Simulation summary

When an excess oxygen atom in a-Ta<sub>50</sub>C<sub>25</sub>N<sub>25</sub> (averaged over cells, most stable site half occupied in equilibrium with ideal triplet O<sub>2</sub> gas) is calculated with RPBE on rescaled r2SCAN geometries (remark: not checked against measurements; a most stable site has a host atom moved to another place, and a lower one may have been missed; a learned potential made the glass), the log₁₀(P<sub>gas</sub>/1 bar) at T = 25 °C is -103.6, the log₁₀(P<sub>gas</sub>/1 bar) at T = 100 °C is -80.8 and the log₁₀(P<sub>gas</sub>/1 bar) at T = 400 °C is -40.6.
We ran RPBE on rescaled r2SCAN geometries on an excess helium atom in a-MoN (mean over cells, most stable site half filled in equilibrium with ideal He gas) (remark: not checked against measurements; a learned potential made the glass) and found that its log₁₀(P<sub>gas</sub>/1 bar) at T = 25 °C is 26.1, its log₁₀(P<sub>gas</sub>/1 bar) at T = 100 °C is 22.1 and its log₁₀(P<sub>gas</sub>/1 bar) at T = 400 °C is 14.9.
When an excess fluorine atom in a-W<sub>64</sub>B<sub>20</sub>N<sub>16</sub> (averaged over cells, 50% occupancy of the most stable site in equilibrium with ideal F<sub>2</sub> gas) is calculated with PBEsol on rescaled r2SCAN geometries (remark: not checked against measurements; a most stable site has a host atom moved to another place, and a lower one may have been missed; a site's energy may be too low, if the glass itself settled; a cell of the glass isn't fully settled; a learned potential made the glass), the log₁₀(P<sub>gas</sub>/1 bar) at T = 25 °C is -68.3, the log₁₀(P<sub>gas</sub>/1 bar) at T = 100 °C is -52.9 and the log₁₀(P<sub>gas</sub>/1 bar) at T = 400 °C is -25.7.
When an excess chlorine atom in a-W<sub>64</sub>B<sub>20</sub>N<sub>16</sub> (averaged over cells, 50% occupancy of the most stable site in equilibrium with ideal Cl<sub>2</sub> gas) is calculated with RPBE on rescaled r2SCAN geometries (remark: not checked against measurements; a most stable site has a host atom moved to another place, and a lower one may have been missed; a learned potential made the glass), the log₁₀(P<sub>gas</sub>/1 bar) at T = 25 °C is 51.9, the log₁₀(P<sub>gas</sub>/1 bar) at T = 100 °C is 43.4 and the log₁₀(P<sub>gas</sub>/1 bar) at T = 400 °C is 28.2.
We ran RPBE on rescaled r2SCAN geometries on an excess fluorine atom in a-Ru<sub>50</sub>Ta<sub>50</sub> (averaged over cells, 50% occupancy of the most stable site in equilibrium with ideal F<sub>2</sub> gas) (remark: not checked against measurements; a learned potential made the glass) and found that its log₁₀(P<sub>gas</sub>/1 bar) at T = 25 °C is -43.7, its log₁₀(P<sub>gas</sub>/1 bar) at T = 100 °C is -33.2 and its log₁₀(P<sub>gas</sub>/1 bar) at T = 400 °C is -14.7.
When an excess chlorine atom in a-Ta<sub>50</sub>N<sub>32</sub>O<sub>18</sub> (averaged over cells, 50% occupancy of the most stable site in equilibrium with ideal Cl<sub>2</sub> gas) is calculated with r2SCAN meta-GGA (remark: not checked against measurements; a cell of the glass isn't fully settled; a most stable site has a host atom moved to another place, and a lower one may have been missed; a learned potential made the glass), the log₁₀(P<sub>gas</sub>/1 bar) at T = 25 °C is -52.0, the log₁₀(P<sub>gas</sub>/1 bar) at T = 100 °C is -39.7 and the log₁₀(P<sub>gas</sub>/1 bar) at T = 400 °C is -18.0.
We ran RPBE on rescaled r2SCAN geometries on an excess bromine atom in a-Ta<sub>36</sub>Si<sub>14</sub>N<sub>50</sub> (averaged over cells, 50% occupancy of the most stable site in equilibrium with ideal Br<sub>2</sub> gas) (remark: not checked against measurements; a most stable site has a host atom moved to another place, and a lower one may have been missed; the glass itself settled at a site, which makes this unsure; a learned potential made the glass) and found that its log₁₀(P<sub>gas</sub>/1 bar) at T = 25 °C is 29.6, its log₁₀(P<sub>gas</sub>/1 bar) at T = 100 °C is 25.6 and its log₁₀(P<sub>gas</sub>/1 bar) at T = 400 °C is 18.3.